First-principles data

Formula & Case & Method & Remark & Result \\
\hline
amorphous InGaO_x (In/Ga = 1/5) & O atom (bonded to 3 Ga; 2.63 Å from the defect) at interstitial H (charge +1; as a hydroxyl; nearest metals Ga at 2.4 Å, Ga at 2.6 Å, In at 2.7 Å, Ga at 2.9 Å and Ga at 3.6 Å) & HSE06 on r2SCAN geometries & such values missed their lab check; a learned potential made the glass & ¹⁷O C_Q 4.52 MHz \\
non-crystalline InGaZnO$_{4}$ formed by cooling at 3 kelvin per picosecond & O atom (bonded to 1 In, 1 Ga and 2 Zn at 1.86 to 2.15 Å), quenched structure 3, no defects & r²SCAN & such values missed their lab check; a learned potential made the glass & ¹⁷O C_Q 2.83 MHz; EFG asymmetry parameter η 0.89 \\
amorphous In-Zn oxide (In:Zn = 1:1) & O atom (bonded to 3 In and 1 Zn; 2.95 Å from the defect) at interstitial H (charge -1; as H on metal; nearest metals In at 1.8 Å, Zn at 2.3 Å, Zn at 2.7 Å, Zn at 2.9 Å and Zn at 3.0 Å) & HSE06 on r2SCAN geometries & such values missed their lab check; a learned potential made the glass; usually not the lowest form at this charge; includes a lasting rearrangement of the glass & ¹⁷O C_Q 3.47 MHz \\
amorphous oxide with a metal composition of In:Ga:Zn = 10:1:1 & O atom (bonded to 4 In; 2.81 Å from the defect) at interstitial H (charge -1; as H on metal; nearest metals In at 1.7 Å, In at 2.2 Å, Zn at 2.3 Å, Zn at 3.4 Å and In at 3.5 Å) & HSE06 on r2SCAN geometries & such values missed their lab check; a learned potential made the glass; usually not the lowest form at this charge; includes a lasting rearrangement of the glass & ¹⁷O C_Q 2.37 MHz \\
amorphous oxide with a metal composition of In:Ga:Zn = 2:2:1 & O atom (bonded to 2 In, 1 Ga and 1 Zn at 1.93 to 2.24 Å), quenched structure 6, no defects & r2SCAN with semicore states & such values missed their lab check; a learned potential made the glass & ¹⁷O C_Q -2.83 MHz \\
amorphous In-Zn oxide (In:Zn = 2:1) & O atom (bonded to 2 In and 1 Zn; 2.94 Å from the defect) at interstitial H (charge +1; as a hydroxyl; nearest metals In at 2.4 Å, In at 2.7 Å, In at 2.8 Å, In at 2.9 Å and In at 3.3 Å) & LAK on r2SCAN geometries & such values missed their lab check; a learned potential made the glass & ¹⁷O C_Q 4.29 MHz \\
amorphous GaZnO_x (Ga/Zn = 1/2) & O atom (bonded to 1 Ga and 3 Zn at 1.91 to 2.04 Å), quenched structure 1, no defects & LAK on r2SCAN geometries & such values missed their lab check; a learned potential made the glass & ¹⁷O C_Q 1.71 MHz \\
amorphous In-Ga-Zn oxide (In:Ga:Zn = 3:2:1) & O atom (bonded to 2 In and 1 Ga; 3.38 Å from the defect) at an O vacancy (charge 0; the missing O was bonded to 2 In and 1 Ga; nearest metals In at 1.7 Å, In at 1.8 Å, Ga at 2.4 Å, In at 3.0 Å and Ga at 3.4 Å) & HSE06 on r2SCAN geometries & such values missed their lab check; a learned potential made the glass & ¹⁷O C_Q 3.09 MHz \\
amorphous oxide with a metal composition of In:Ga:Zn = 1:1:4 & O atom (neighbours Zn at 1.94 Å (which has 5 O), Zn at 2.02 Å (4 O), In at 2.08 Å (5 O), Zn at 2.19 Å (4 O); 2.21 Å from the defect) at an O vacancy holding one H (charge -1; as H on metal; the missing O was bonded to 1 In and 3 Zn; nearest metals Ga at 1.5 Å, In at 1.8 Å, Zn at 2.5 Å, Zn at 2.6 Å and Zn at 3.3 Å) & HSE06 on r2SCAN geometries & such values missed their lab check; a learned potential made the glass; metals trap two of the electrons, and in HSE06 such forms are almost never as stable as charge +1 & ¹⁷O C_Q 3.74 MHz; EFG asymmetry parameter η 0.34 \\
amorphous InGaO_x (In/Ga = 1/2) & O atom (bonded to 1 In and 2 Ga; 3.11 Å from the defect) at an O vacancy holding two H (charge +2; as one H on metal and a hydroxyl; the missing O was bonded to 1 In and 2 Ga; nearest metals Ga at 1.8 Å, In at 2.1 Å, Ga at 2.2 Å, In at 3.3 Å and Ga at 3.6 Å) & HSE06 on r2SCAN geometries & such values missed their lab check; a learned potential made the glass; the structure isn't a minimum in HSE06 & ¹⁷O C_Q 6.32 MHz \\
amorphous InGaO_x (In/Ga = 3/1) & O atom (bonded to 4 In; 3.86 Å from the defect) at an O vacancy holding one H (charge -1; as H on metal; the missing O was bonded to 1 In and 2 Ga; nearest metals Ga at 1.8 Å, In at 2.0 Å, Ga at 2.7 Å, Ga at 3.0 Å and Ga at 3.5 Å) & r²SCAN & such values missed their lab check; a learned potential made the glass; it may ionize in a larger cell; metals trap two of the electrons, and in HSE06 such forms are almost never as stable as charge +1; the sign means little, as η is near 1 & ¹⁷O C_Q 1.18 MHz; EFG asymmetry parameter η 0.94 \\
amorphous In-Ga oxide (In:Ga = 2:1) & O atom (bonded to 3 In and 1 Ga at 1.83 to 2.60 Å) (the higher in coupling of 2 such), defect-free, quenched sample 2 & r2SCAN with semicore states & such values missed their lab check; a learned potential made the glass & ¹⁷O C_Q -3.42 MHz \\